Simulation summary

Within r2SCAN, 99Ru Mössbauer spectroscopy of orthorhombic Al4PtRuY2 (space group Amm2, #38) is found to have a Ru IS vs. Ru metal of -0.11 mm/s, a signed quadrupole coupling constant (QCC) of Ru of 0.41 mm/s, a ruthenium electric field gradient (Vzz) of 5.31 ×10²¹ V/m² and an EFG asymmetry parameter η at the Ru site of 0.76. tetragonal AuTaTi (space group P4/nmm, #129) was studied in r2SCAN, where its titanium electric field gradient (Vzz) equals 0.03 ×10²¹ V/m², its tantalum electric field gradient (Vzz) equals 15.2 ×10²¹ V/m², its EFG asymmetry parameter η at the Ta site equals 0.00, its size of the Ta NMR quadrupolar coupling CQ equals 1169 MHz and its highest ν_NQR(Ta) equals 250 MHz. Within r2SCAN, Ca2AgGaN (space group P21/m) is found to have an average net Bader charge per Ca atom of 1.35 e, an average net Bader charge per Ag atom of -0.97 e, an average net Bader charge per Ga atom of 0.15 e and an average net Bader charge per N atom of -1.88 e. orthorhombic RhPSe (space group Pmn21, #31) was studied in r2SCAN, where its elastic shear modulus equals 88.3 GPa, its E-modulus equals 222 GPa, its Poisson's ratio (μ) equals 0.26, its density equals 6.94 g/cm3, its B equals 154 GPa and its AU equals 0.66. In the lab, RhPSe (pyrite type, P213) shows a density of 7.26 g/cm³ (298 K, ordered, X-ray density). Within r2SCAN+rVV10, cubic Bi2SnIn (space group Fm-3m, #225) is found to have a reflectivity for light of wavelength 450 nm of 80 %, a reflectivity for light of wavelength 550 nm of 70 %, a reflectivity for light of wavelength 633 nm of 80 % and a reflectivity for light of wavelength 650 nm of 81 %. Within r2SCAN, cubic InTi3B (space group Pm-3m, #221) is found to have an ε2 at 0.5 eV excluding the intraband (Drude) term of 38, an ε2 at 0.75 eV excluding the intraband (Drude) term of 15, an ε2 at 1 eV excluding the intraband (Drude) term of 13, an ε2 at 1.25 eV excluding the intraband (Drude) term of 12, an ε2 at 1.5 eV excluding the intraband (Drude) term of 20 and an ε2 at 2 eV excluding the intraband (Drude) term of 26. orthorhombic Ni4HfSc2Ge2Si2 (space group Immm, #71) was studied in r2SCAN, where its N(EF) with SOC equals 0.54 per eV per atom. rhombohedral PtNiSr2 (space group R3m, #160) was studied in r2SCAN+rVV10, where its elastic shear modulus equals 13.9 GPa, its E-modulus equals 36.4 GPa, its Poisson's ratio (μ) equals 0.31, its density equals 5.87 g/cm3, its B equals 28.7 GPa and its AU equals 5.3. Ba2LaTaO6 (space group Fm-3m) was studied in r2SCAN, where its Ta 5d PDOS per atom integrated over occupied states equals 2.4, its barycentre of the filled part of the Ta 5d band referenced to the valence band edge Ev equals -3.07 eV, its O 2p PDOS per atom integrated over occupied states equals 5.0 and its barycentre of the filled part of the O 2p band referenced to the valence band edge Ev equals -1.55 eV. orthorhombic ZnTi3C (space group Cmcm, #63) was studied in r2SCAN, where its orbital-resolved DOS at EF for Ti 3d (eV⁻¹ per Ti atom) equals 0.86, its orbital-resolved DOS at EF for Zn 3d (eV⁻¹ per Zn atom) equals 0.025 and its orbital-resolved DOS at EF for C 2p (eV⁻¹ per C atom) equals 0.038. orthorhombic GaCuFrF6 (space group Imma, #74) was studied in r2SCAN shifted to the HSE06 gap, where its n (E ∥ a, λ = 589 nm) equals 1.53, its real part of the refractive index for E ∥ b at 589 nm equals 1.48 and its n (E ∥ c, λ = 589 nm) equals 1.49. cubic PdNi4Hf (space group F-43m, #216) was studied in r2SCAN, where its TC equals 122 K, its magnetic transition temperature from mean-field theory (MFT) equals 179 K, its θCW equals 179 K and its magnon bandwidth equals 475 meV.